Computed values

TiCu4In (space group F-43m, cubic) by DFT-r2SCAN -> net magnetic moment 0.00 μB per atom
YSc2Ni9 (space group R-3m, rhombohedral) by DFT-r2SCAN -> net magnetic moment 0.15 μB per atom
Ni2RhB (space group Cmcm, orthorhombic) by DFT-r2SCAN -> net magnetic moment 0.14 μB per atom
Ag3SiF8 (space group C222, orthorhombic) by DFT-r2SCAN -> net magnetic moment 0.08 μB per atom
Rb2NaCeAt6 (space group Fm-3m, cubic) by r2SCAN+rVV10 -> net magnetic moment 0.10 μB per atom
K3PbCu2F9 (space group P-3m1, trigonal) by DFT-r2SCAN -> net magnetic moment 0.13 μB per atom
VAuGa (space group P21/m) by DFT-r2SCAN -> net magnetic moment 0.00 μB per atom
Rb2HgPu3O12 (space group P-1, triclinic) by r2SCAN+U -> net magnetic moment 0.11 μB per atom
VCo2Ga3 (space group P4/mmm, tetragonal) by DFT-r2SCAN -> net magnetic moment 0.00 μB per atom
Mg2FeWO6 (space group P2_1/c, monoclinic) by r2SCAN+U -> net magnetic moment 0.00 μB per atom
Fe10OF19 (space group P1, triclinic) by r2SCAN+U -> net magnetic moment 0.00 μB per atom
V6GaAl (space group Amm2, orthorhombic) by DFT-r2SCAN -> net magnetic moment 0.00 μB per atom
Sc6RuIn3 (space group P2_1/m, monoclinic) by DFT-r2SCAN -> net magnetic moment 0.00 μB per atom
Sr2NiPd2 (space group Immm, orthorhombic) by DFT-r2SCAN -> net magnetic moment 0.00 μB per atom
Tl3CrBr6 (space group P2_1/c, monoclinic) by r2SCAN+U+rVV10 -> net magnetic moment 0.30 μB per atom
BaCaZn2 (space group Amm2, orthorhombic) by DFT-r2SCAN -> net magnetic moment 0.10 μB per atom
FeVO3 (space group P2_1/c, monoclinic) by r2SCAN+U -> net magnetic moment 0.00 μB per atom [experiment: FeVO3 (phase not stated): saturation moment per atom = 0.03 μB (4.2 K, at 11 kG, weak net moment, vibrating coil magnetometer)]
SrPdIrO6 (space group P-31c, trigonal) by DFT-r2SCAN -> net magnetic moment 0.00 μB per atom
V3GaAl (space group C2/m) by DFT-r2SCAN -> net magnetic moment 0.00 μB per atom
CrV(PO4)2F2 (space group P-1, triclinic) by r2SCAN+U -> net magnetic moment 0.21 μB per atom
Sr2EuFeO5 (space group Fmmm, orthorhombic) by r2SCAN+U -> net magnetic moment 0.00 μB per atom
RhPt12Zn3 (space group P4/mmm, tetragonal) by DFT-r2SCAN -> net magnetic moment 0.00 μB per atom
Rb2ZnPu3O12 (space group P-1) by r2SCAN+U -> net magnetic moment 0.11 μB per atom
SrCoRuO6 (space group P312) by r2SCAN+U -> net magnetic moment 0.00 μB per atom
Zr2FeNi3 (space group R-3m, rhombohedral) by DFT-r2SCAN -> net magnetic moment 0.42 μB per atom
Co3Mn3V2O16 (space group P1) by r2SCAN+U -> net magnetic moment 0.42 μB per atom
Mn4GeP (space group Pnma, orthorhombic) by DFT-r2SCAN -> net magnetic moment 0.27 μB per atom
CsAmS4 (space group P4/nbm, tetragonal) by r2SCAN+rVV10 -> net magnetic moment 1.00 μB per atom
Li5FeBr8 (space group Cmmm, orthorhombic) by r2SCAN+U -> net magnetic moment 0.00 μB per atom
Ba6Mn5O15 (space group R32, rhombohedral) by r2SCAN+U -> net magnetic moment 0.00 μB per atom
CaMn2SbO4 (space group C2/c, monoclinic) by r2SCAN+U -> net magnetic moment 0.01 μB per atom
BaCoPuS3 (space group Cmcm, orthorhombic) by DFT-r2SCAN -> net magnetic moment 0.50 μB per atom